First-principles data

[LDA] tetragonal TiNiCu2 [#129]: DOS within ~0.2 eV of EF = 0.529 states/eV per atom
[HISS] tetragonal LaPtPb2Si [#107] (remark: without LO-TO splitting): maximum zone-center phonon frequency (no LO-TO splitting) = 399 cm⁻¹
[GAM] orthorhombic NiPdIn2 [#25], ε_biax = +1% in the (001) plane: DOS within ~0.4 eV of EF = 0.452 states/eV per atom, E_strain = 2.059 meV atom⁻¹, ⟨σ∥⟩ (tension positive) = 2.009 GPa
[HSE06] hexagonal Sc2AsTe [#194]: E_form = -1.55 eV atom⁻¹
[PBEsol+D3(BJ)] monoclinic C7H7NO2S4 [#14], P = 2 GPa (remark: doubtful): direction-averaged hole mass mh (harmonic mean) = 4.746 m_0
[LAK] Bi2Ir2O7 [Fd-3m], +1.5% biaxial strain in the (111) plane: DOS within ~0.4 eV of EF = 0.360 states/eV per atom, E_strain = 5.316 meV atom⁻¹, ⟨σ∥⟩ (tension positive) = 4.643 GPa
[OFR2] tetragonal Mo4Ru5Al [#123], shear strain of +2.25% between the [100] and [001] directions: calculated electronic band gap = 0.00 eV
[HSE06] monoclinic Ba2LaTaO6 [#14], ε_biax = +2.4% in the (010) plane: lattice parameter a = 6.282 angstrom, lattice parameter b = 5.963 angstrom, lattice parameter c = 10.77 angstrom, density ρ = 6.946 g/cm^3, average distance from each atom to its closest neighbor = 2.188 angstrom, shortest La–neighbor distance in the first coordination shell = 2.381 angstrom